Simulation summary

When Be on Ga's site next to Ga on As's site in zinc-blende GaAs (F-43m) (charge +1) is calculated with r2SCAN (remark: such values missed their lab check, which had only other elements; the ground state's spin is unsure; one k-point can split like atoms by about 0.3 eV), the initial-state Ga 2p binding-energy shift from the perfect crystal (one atom 1.4 Å from the defect's centre) is 0.79 eV, the initial-state Ga 2p binding-energy shift from the perfect crystal (mean over 2 atoms 3.3 Å from the defect's centre) is -0.11 eV, the initial-state Ga 2p binding-energy shift from the perfect crystal (one atom 3.9 Å from the defect's centre) is 0.87 eV, the initial-state Ga 2p binding-energy shift from the perfect crystal (mean over 2 atoms 4.3 Å from the defect's centre) is 0.23 eV, the initial-state Ga 2p binding-energy shift from the perfect crystal (one atom 4.6 Å from the defect's centre) is 0.30 eV and the initial-state Ga 2p binding-energy shift from the perfect crystal (mean over 2 atoms 4.8 Å from the defect's centre) is 0.20 eV. We ran r2SCAN on the complex formed by an oxygen interstitial and a hafnium dopant on a gallium site (Oᵢ–Hf_{Ga}) in beta-Ga₂O₃ (q = -1, 6-fold coordinated Ga site, host Ga–O bond lengths 1.94–2.07 Å) (remark: such values missed their lab check, which had only other elements) and found that its initial-state Ga 2p binding-energy shift from the perfect crystal (mean over 2 atoms 2.3 Å from the defect's centre) is -0.95 eV, its initial-state Ga 2p binding-energy shift from the perfect crystal (one atom 2.9 Å from the defect's centre) is -0.20 eV, its initial-state Ga 2p binding-energy shift from the perfect crystal (one atom 3.5 Å from the defect's centre) is -0.58 eV and its initial-state Ga 2p binding-energy shift from the perfect crystal (one atom 3.9 Å from the defect's centre) is -0.28 eV.